Calculated properties

r²SCAN+rVV10 run on diffusion of the Sc self-interstitial along the coincidence interface of Al3Sc(111) with two sheets of graphene, commensurate 3:16 surface cells, θ = 30°, ε(graphene) = 1.8%, 1.8% (remark: the same calculation in r2SCAN missed its lab check; an idealized interface; the defect's lowest form includes an antisite, and might come apart) finished: defect formation energy at the boundary minus that of the same defect in bulk Al3Sc = -4.15 eV
PBE0-D3(BJ) run on gas-phase reaction PdCp2 + H2O → PdCp(OH) + CpH (remark: a ground state's spin is unsure) finished: absolute value of the TS imaginary frequency = 762 cm⁻¹, internuclear distance of the partially broken O-H bond in the activated complex = 1.405 Å, internuclear distance of the partially broken Pd-C bond in the activated complex = 3.213 Å, forming C-H bond length in the transition state = 1.252 Å, forming Pd-O bond length in the transition state = 2.088 Å
scalar-relativistic r²SCAN run on an isolated pair of neutral Ag and W atoms, lowest electronic state found, spin-unrestricted finished: net number of unpaired electrons at 0.45 Å = 3, net number of unpaired electrons at 0.5 Å = 3, net number of unpaired electrons at 0.6 Å = 5, net number of unpaired electrons at 0.8 Å = 3, net number of unpaired electrons at 0.9 Å = 3, net number of unpaired electrons at 1 Å = 3
ωB97M-V//ωB97X-D3(BJ) run on gaseous MoO2Cl2(SMe2), name: dichloro(dimethyl sulfide)dioxomolybdenum finished: proportion of Mo 4d character in the extra electron's orbital in the optimised anion structure = 61 %, proportion of O 2p character in the extra electron's orbital in the optimised anion structure = 20 %, proportion of Cl 3p character in the extra electron's orbital in the optimised anion structure = 12 %, fraction of the excess-electron orbital not spanned by the occupied free-atom shells at the anion equilibrium geometry = 5 %, r_rms (added-electron orbital, anion at its optimized geometry) = 1.6 Å
transition-state theory on ωB97M-V//r²SCAN+rVV10 run on H-terminated Si(111) with one H per top-layer Si atom, etch step (*Si)SiH3 + H2O(g) → *SiH + SiH3(OH)(g) (H2O breaking the last Si-Si back bond), surface unit cell of 1.15 nm² (remark: r2SCAN+rVV10 missed its lab check on barriers) finished: log10 of the reaction rate per free site (s⁻¹) from the gas at 1 Torr and 25 °C = -21.2, log10 of the reaction rate per free site (s⁻¹) from the gas at 1 Torr and 250 °C = -11.2, log10 of the reaction rate per free site (s⁻¹) from the gas at 1 Torr and 600 °C = -5.7, log10 of the rate coefficient in s⁻¹ for crossing the activation barrier from the adsorbed state, 25 °C = -14.6
r²SCAN + harmonic transition-state theory run on threefold-coordinated Si atom (Si_3≡Si•) near the interface of HfO2/SiO2 on Si(001), 0.6 Å into the Si from interface 4, the lower (001) face of Si against SiO2, total charge 0, reaction: Si-H + H2O → Si-OH + H2 (remark: one path at one site in one model; an end point may not be fully relaxed; the products have a lower arrangement; only H's modes are counted; no tunnelling; not checked against measurements) finished: hydrogen-to-deuterium isotope effect on the backward reaction rate at 125 °C = 1.9, hydrogen-to-deuterium isotope effect on the backward reaction rate at 400 °C = 1.9
one-shot HSE06 on r²SCAN+rVV10 orbitals and geometries run on freestanding Hf0.5Zr0.5O2 membrane with (010) faces and 12 cation layers, derived from the polar oIII polymorph (Pca2_1), spontaneous polarization along c, Hf/Zr/Hf/Zr plane sequence, bare slab (remark: this method missed its lab check; the k-mesh can miss a band edge) finished: ionization energy (IE) from the bulk VBM to the mean vacuum level of the two faces = 8.38 eV
rev-vdW-DF2 run on pseudomorphic Mo on Fe(100) (remark: the same calculation in r2SCAN+rVV10 missed its lab check on wetting) finished: per-atom energy of deposited monolayer 1 relative to the unstrained bulk metal (negative if the film wets the substrate) = 0.34 eV, excess surface energy of the monolayer-covered substrate over the bare substrate, bulk-metal reference = 0.68 J/m², cohesive energy per atom of the first monolayer on the substrate, including film–substrate bonding, vs. free atoms (positive = bound) = 6.42 eV, energy per atom to bury the first monolayer beneath the top substrate layer = 0.08 eV
RPBE-D3//r²SCAN+rVV10 run on SiH3 on am-SiO2 with a surface OH concentration of 4.1×10¹⁴ cm⁻², non-dissociative adsorption, θ = 0.69 nm⁻² (remark: the same calculation in r2SCAN+rVV10 missed its lab check; one small patch, and a learned potential made the glass; the surface is metastable, as it has a lower form) finished: adsorption energy E_ads (negative = exothermic) = -0.36 eV
rev-vdW-DF2 run on CCC* → C2* + C* on Ir(211) (remark: not checked against measurements) finished: ΔE_rxn (species adsorbed separately) = -0.75 eV
HSE06 on r²SCAN geometries run on Si (Fd-3m) substitutionally doped with 1.5×10²¹ cm⁻³ Tl (3.12 at.%), neutral dopants in a periodic supercell, undoped r2SCAN lattice parameters, without SOC (remark: this method missed its lab check) finished: calculated change in E_g on adding as many holes to the undoped host in jellium = 0.004 eV, hole optical mass in the jellium-doped pure host at equal carrier density = 0.393 m_0, ħω_p (unscreened, undoped host with jellium background, equal hole density) = 2.33 eV
HSE06 run on InGaZnO4 (space group P2/m), interstitial F atom, ordered-cation model, N↑ − N↓ equivalent to 1 μB at q = 0 and 0 μB at q = -1 finished: mass-weighted atomic displacement between the relaxed 0 and -1 charge states = 5.18 amu^½ Å, maximum ionic displacement between the 0 and -1 charge states = 0.63 Å
r²SCAN+rVV10 run on hydroxyl-covered wurtzite ZnO(0001) (bridging OH coverage 5.6 nm⁻²), (dimethylamino)trimethylsilane adsorbed, 1.08 nm² surface unit cell (remark: includes a rearrangement of the surface; the polar slab has an unscreened field) finished: adsorption-induced dipole moment per cell, positive if its positive end points away from the surface = 0.25 e Å, zero-point energy correction to the adsorption energy = 0.06 eV, adsorption entropy ΔS_ads at 250 °C and 1 bar, harmonic approximation = -209 J/(mol K)
LAK on r²SCAN geometries run on amorphous In-Ga oxide (In:Ga = 1:1), In atom (with a share of the trapped electrons; neighbours O at 2.14, 2.17, 2.20 and 2.32 Å; nearest metal In at 3.04 Å; 5.16 Å from the defect) at interstitial H (charge -1; as a hydroxyl; nearest metals In at 2.4 Å, Ga at 2.5 Å, In at 2.5 Å, In at 2.7 Å and Ga at 3.0 Å) (remark: such values missed their lab check, which had only other elements; a learned potential made the glass; metals trap two of the electrons, and in HSE06 such forms are almost never as stable as charge +1; includes a lasting rearrangement of the glass) finished: ¹¹⁵In nuclear quadrupole coupling constant (C_Q) = 345 MHz, electric field gradient asymmetry parameter = 0.24
HSE06 (partly with r²SCAN force constants) + T-matrix and Boltzmann transport run on cubic GaAs, interstitial Cu atom, +1 charge state, 1 × 10²⁰ defects per cm³, excluding phonon scattering by free carriers (remark: the same calculation in r2SCAN missed its lab check on dopants that give free carriers; the defect's scattering is probably a little low; rough, as it relaxed to another structure than r2SCAN's; that move may be an artifact of one k-point) finished: lattice thermal conductivity at 300 K with defect scattering from force-constant changes only (defect mass neglected) = 30.1 W m-1 K-1
HSE06 run on interstitial H near the interface of Hf0.5Zr0.5O2/SiO2 on Si(001), 1.5 Å into the amorphous Hf0.5Zr0.5O2 from interface 3, the second interface of SiO2 with Hf0.5Zr0.5O2, bonded to 1 O at charge +1, bonded to 1 Hf at charge -1 (remark: one site in one model; one charge is only metastable; this method missed its lab check) finished: thermodynamic transition level ε(+1/0) relative to the Si valence band maximum = 2.26 eV, E_CBM(Si) − ε(+1/0) = -1.13 eV, thermodynamic charge-state transition energy (+1/0) measured from the valence band top of amorphous Hf0.5Zr0.5O2 = 5.53 eV, CTL (+1/0) depth below the a-Hf0.5Zr0.5O2 CBM = -0.22 eV, thermodynamic charge-state transition energy (+1/0) measured from the valence band top of amorphous SiO2 = 6.12 eV, CTL (+1/0) depth below the a-SiO2 CBM = 1.35 eV
r²SCAN run on Ta at the Σ3 (110) twist grain boundary in bcc Mo, substituting for Mo, 2.37 solute atoms per nm² (remark: the solute's site lies off the boundary plane) finished: minimum Ta-Mo distance = 2.73 Å, Q_Bader of solute Ta = 0.62 e, expansion normal to the boundary relative to the clean boundary = 0.04 Å
PBE0-D3(BJ)//ωB97X-D3(BJ) run on gas-phase ion-pair formation e⁻ + Si(O)HMe → Si(O)Me⁺ + H⁻ + e⁻ (remark: not checked against measurements) finished: thermodynamic energy threshold E_thr at 0 K = 11.08 eV
r²SCAN + defect scattering theory run on Rh (space group Fm-3m), interstitial O atom finished: residual resistivity per atomic percent in the dilute limit = 3.41 μΩ cm per at.%
r²SCAN-D4//ωB97X-D3(BJ) run on dissociative attachment of a free electron to an isolated OF molecule to form O⁻ and F (remark: not checked against measurements) finished: thermodynamic energy threshold E_thr at 0 K = 0.96 eV
ωB97M-V/C-PCM//B3LYP-D4 with no outer waters and a literature proton hydration energy run on reaction [RuO2F(OH)(H2O)](aq) ⇌ [RuO2F(OH)2]⁻(aq) + H⁺(aq) (remark: the same calculation in ωB97M-V/SMD missed its lab check; a closed shell was kept, though an open one is lower) finished: −log K_a at 25 °C = -1.8
rev-vdW-DF2 run on Ti(N(CH3)2)2Cl2 adsorbed on Si-terminated C54-TiSi2(111) (remark: this method missed its lab check) finished: E_ads (negative if bound) = -1.73 eV, ΔE_form, energy zero set by solid Ti and CH4, NH3, HCl and H2 gases = -1.70 eV
r²SCAN+rVV10 run on atomic F adsorbed on chlorinated α-Al2O3(0001), with 5.1 terminal Cl and 5.1 bridging OH per nm², coverage 0.73 per nm² (remark: distant slab atoms move, so it may depend on the cell's size; at best metastable, as a reacted form is lower in r2SCAN+rVV10) finished: surface distortion energy = 2.20 eV, ΔE_int of the deformed adsorbate and slab = -4.29 eV, E_c^nl contribution to E_ads = -0.09 eV, zero-point energy change upon adsorption (ΔZPE) = 0.06 eV, maximum adsorbate vibrational wavenumber (harmonic approximation) = 680 cm⁻¹
ωB97M-V/SMD//B3LYP-D4 run on aqueous oxidation of the Si-H bond of Si(SiH3)(NH2)(OH)-H (a cluster model of silicon with nitrogen) by H2O2, 3 extra explicit H2O, [etchant] = 1 M, multistep oxidation pathway (remark: this method missed its lab check; probably overstates the barrier, as another protonated group would leave first; probably too high, as this functional overestimates saddles with a long O-O bond) finished: ΔG‡ component at 25 °C from the electronic energy in vacuum = 89.2 kJ/mol, continuum solvation contribution to ΔG‡ at 25 °C = 7.9 kJ/mol, vibrational zero-point term in the activation Gibbs energy at T = 25 °C = -7.8 kJ/mol, thermal enthalpy term ΔH‡_therm of the Gibbs energy of activation at 25 °C = -0.5 kJ/mol, entropic contribution (−TΔS‡) to the Gibbs free energy of activation at 25 °C = 1.3 kJ/mol